Calculated properties

Within PBEsol, Gd substituting for Ag in AgInTe2 (space group I-42d) (1 in 8) (remark: doubtful) is found to have a net spin moment of the cell of 6.783 μB and a largest spin moment on one atom of 6.813 μB.
Within r²SCAN, C_N (site 4 of 4) in rhombohedral ordered Ga0.75Al0.25N (space group #160) (1 in 16) is found to have a net spin moment of the cell of 0.961 μB and a largest spin moment on one atom of 0.374 μB.
Within AK13, Ni substituting for Si in Ag2ZnSiO4 (space group Pc) (1 in 4) is found to have a net spin moment of the cell of 4 μB and a largest spin moment on one atom of 1.916 μB.
Within rev-vdW-DF2, neutral V_P (site 1 of 5) in monoclinic B6P5As (space group #8) (24-atom cell) is found to have a net spin moment of the cell of 0.999 μB and a largest spin moment on one atom of 0.299 μB.
Within PBEsol, Ge_N in rhombohedral Ba4N2FBr (space group #166) (1 in 8) is found to have a net spin moment of the cell of 1 μB and a largest spin moment on one atom of 0.448 μB.
Within PBEsol, neutral V_Co in rhombohedral CoHfF6 (space group #148) (32-atom cell) is found to have a net spin moment of the cell of 11 μB and a largest spin moment on one atom of 2.949 μB.
Ti_Y in rhombohedral KYIn2Cl6 (space group #146) (1 in 4) was studied in MS1, where its net spin moment of the cell equals 0.994 μB and its largest spin moment on one atom equals 0.926 μB.
Within WC, Ga substituting for Sn in Sr2SnO4 (space group Cmce) (1 in 4) is found to have a net spin moment of the cell of 0.998 μB and a largest spin moment on one atom of 0.213 μB.
Within r²SCAN+D3(BJ), Sn_P (site 2 of 2) in monoclinic CsSiP2O7F (space group #4) (1 in 8) is found to have a net spin moment of the cell of 1 μB and a largest spin moment on one atom of 0.769 μB.
Within LDA, a neutral O interstitial in NaN3 (space group R-3m) (32-atom cell) is found to have a net spin moment of the cell of 2 μB and a largest spin moment on one atom of 1.002 μB.
Li_Si in pyrochlore-type indium pyrosilicate (1 in 8) was studied in HISS, where its net spin moment of the cell equals 3 μB and its largest spin moment on one atom equals 0.492 μB.
Within GAM, Pd_V in scheelite scandium orthovanadate (1 in 4) is found to have a net spin moment of the cell of 0.999 μB and a largest spin moment on one atom of 0.228 μB.
Within r²SCAN, As_O (next to 2 Sc and 1 Ta) in wolframite-type scandium orthotantalate (1 in 16) is found to have a net spin moment of the cell of 1 μB and a largest spin moment on one atom of 0.405 μB.
Neutral V_Ga (site 3 of 6) in monoclinic Ga8N7P (space group #8) (32-atom cell) was studied in MS1 (remark: doubtful), where its net spin moment of the cell equals 0.120 μB and its largest spin moment on one atom equals 0.019 μB.
Neutral H_i in monoclinic Fr2Na3Br5 (space group #12) (30-atom cell) was studied in PBEsol+SOC, where its net spin moment of the cell equals 0.995 μB and its largest orbital moment on one atom, in size equals 0.002 μB.
Within CAM-B3LYP, Sr_In in β-indium(II) selenide (space group #194) (1 in 16) is found to have a net spin moment of the cell of 1 μB and a largest spin moment on one atom of 0.277 μB.